According to PET-MAD-S 1.6 (machine-learned potential), Hf8C3As2N3 in P-3m1, trigonal has a bulk modulus B of 197 GPa. According to SevenNet-0 (machine-learned potential), ZnCd3Ge4N8 in P1 has a bulk modulus B of 143 GPa. According to MACE-MPA-0 (machine-learned potential), Co7Cu3 in P-6m2, hexagonal has a bulk modulus B of 172 GPa. According to MACE-MPA-0 (machine-learned potential), BaSrSn2Zn2Sb4 in Cm, monoclinic has a bulk modulus B of 34 GPa. At the r2SCAN level, FeCoNi6 in Fm-3m, cubic shows a bulk modulus B of 215 GPa. According to PET-MAD-S 1.6 (machine-learned potential), CaIrGa3 in I4mm, tetragonal has a bulk modulus B of 71 GPa. According to HSE06, Mo3Co5 in Cmmm, orthorhombic has a bulk modulus B of 290 GPa. At the MACE-MPA-0+D3(BJ) (machine-learned potential) level, Cd3InGaO6 in R3m, rhombohedral shows a bulk modulus B of 122 GPa. At the MACE-MPA-0 (machine-learned potential) level, CaMg3B16 in Pm, monoclinic shows a bulk modulus B of 170 GPa. At the MACE-MPA-0 (machine-learned potential) level, V5Ge in Cmmm, orthorhombic shows a bulk modulus B of 167 GPa. At the CHGNet 0.3.0 (machine-learned potential) level, CaFe2BiO6 in R3 shows a bulk modulus B of 57 GPa. According to PBEsol, CoPdNi2 in I-4m2, tetragonal has a bulk modulus B of 221 GPa.